Simulation summary

According to B3LYP-D4/C-PCM, the first transition state for hydrolysis of the Ge-Si bond of the SiGe cluster model Ge(SiH3)(OH)2-SiH3 in aqueous solution (6 further explicit waters, in pure water, direct path with no adduct; at this point: Ge-O forms, Ge-Si breaks and H transfer) has a Ge–Si distance to the leaving group of 3.378 angstrom, an absolute value of the imaginary frequency of 49 cm-1, a forming Ge–O bond distance of 1.845 angstrom and an angle between the forming bond and the leaving-group bond of 75 deg.
At the r²SCAN with semicore states level, an O atom (bonded to 2 Ga and 1 Zn at 1.85 to 2.03 Å) in amorphous Ga-Zn-O with Ga:Zn = 1:1 (melt-quench model no. 4, without defects) (remark: such values missed their lab check; a learned potential made the glass) shows a ¹⁷O quadrupole coupling constant (C_Q) of 3.30 MHz.
According to RPBE//rev-vdW-DF2, Cu(hfac)2 adsorbed on Al/Cu-terminated θ-CuAl2(101) (hfac: hexafluoroacetylacetonate) (remark: the same calculation in rev-vdW-DF2 missed its lab check; a bond is so stretched that an adsorbate may be little more than its pieces; some starts fell apart, so it may be short-lived) has an adsorption energy E_ads (negative = bound) of -1.60 eV and a ΔE_form, energy zero set by solid Cu and H2O, CH4, HF and H2 gases of 22.05 eV.
At the RPBE//rev-vdW-DF2 level, Al(CH3)2Cl on Al/Co-terminated CoAl(110) with 3.3 preadsorbed CH2CHCH2 per nm² (0.91 nm² surface supercell) (remark: the same calculation in rev-vdW-DF2 missed its lab check on clean surfaces; an adsorbed state may be short-lived; it may split as it lands) shows a change in adsorption energy relative to the clean surface (positive = weaker binding) of 0.76 eV.